[RPBE//r²SCAN+rVV10] Ru(0001) with a terrace Cl density of 4.0 per nm², etch step *RuCl2 + *Cl → RuCl3(g) (the Ru is an adatom, and takes Cl from the terrace), 1.01 nm² cell (remark: not checked against measurements; other bonds change too; the open-shell product is less sure): ΔEr for forming the separated products = 3.76 eV, desorption energy of the volatile product = 3.34 eV
[rev-vdW-DF2] the reaction CCCH(O)O* → CCCHO* + O* on Mo(321) (remark: not checked against measurements): energy change of the surface reaction, each species adsorbed on its own = -1.53 eV
[optB88-vdW//r²SCAN+rVV10] bare TiN(100), reaction [C5H8O2]H* + RuO4 → [C5H8O2]ORuO2(OH)* at a full inhibitor layer of pivalic acid (bound by tBuCOOH → C5H9O2* + ½ H2; 3.9 per nm²), 1.78 nm² cell (remark: not checked against measurements; the reference layer relaxed to a lower form): ΔEr for forming the adsorbed products from the non-interacting reactants = -0.93 eV
[rev-vdW-DF2] reaction ScCp3* + H* → ScCp2* + CpH* on Al/Sc-terminated Al3Sc(111) (remark: this method puts whole depositions too far uphill): energy change of the surface reaction, each species adsorbed on its own = -0.03 eV
[r²SCAN+rVV10//rev-vdW-DF2] RhF2* + H* → RhF* + HF* step on the (111) surface of Rh (remark: this method puts whole depositions too far uphill; the slab's lower magnetic state isn't used): energy change of the surface reaction, each species adsorbed on its own = 0.81 eV
[HSE06-D3(BJ)//r²SCAN+rVV10] amorphous SiO2 surface with 1.4 free OH/nm², etch step (*O)3SiF + HF(g) + H2O(g) → (*O)2SiF2 + *OH + H2O(g) (HF breaking the Si-O back bond, with H2O as the proton's relay), at the Si that starts bonded to F at 1.58, O at 1.62, O at 1.64 and O at 1.66 Å, whose 1.66 Å bond breaks, 1.45 nm² cell (remark: not checked against measurements; one patch of a glass that a learned potential made; one site of one small amorphous model; other bonds change too; the surface is metastable, as it has a lower form): relative energy of the separated products (separated reactants = 0) = -1.88 eV, desorption energy E_des of the volatile product = 0.48 eV
[rev-vdW-DF2] the reaction SiF3CH3* → CH3* + SiF3* on Si-terminated tetragonal MoSi2(112) (remark: not checked against measurements): energy change of the surface reaction, each species adsorbed on its own = -0.83 eV
[r²SCAN+rVV10//rev-vdW-DF2] reaction WO(Cp)* → W(Cp)* + O* on W(110) (remark: this method puts whole depositions too far uphill): energy change of the surface reaction, each species adsorbed on its own = -0.24 eV
[r²SCAN+rVV10//rev-vdW-DF2] reaction SiFI(a) → SiI(a) + F(a) on RhSi(011) in the MnP structure with Si termination (axes b < a < c) (remark: not checked against measurements): energy change of the surface reaction, each species adsorbed on its own = 0.10 eV
[r²SCAN+rVV10//rev-vdW-DF2] reaction Ir(C2H4)(acac)* → Ir(acac)* + C2H4* on Ir(211), acac: acetylacetonate (remark: this method puts whole depositions too far uphill): energy change of the surface reaction, each species adsorbed on its own = -0.42 eV
[rev-vdW-DF2] Ta(CH3)Cl* → Ta(CH3)* + Cl* on the N-terminated ε-TaN(10-11) surface (remark: this method puts whole depositions too far uphill): energy change of the surface reaction, each species adsorbed on its own = 0.15 eV
[r²SCAN+rVV10//rev-vdW-DF2] reaction Si(CH3)(N(C(CH3)(NCH(CH3)2))(CH(CH3)2))* → SiN(C(CH3)(NCH(CH3)2))(CH(CH3)2)* + CH3* on Cu(111) (remark: not checked against measurements): energy change of the surface reaction, each species adsorbed on its own = 0.51 eV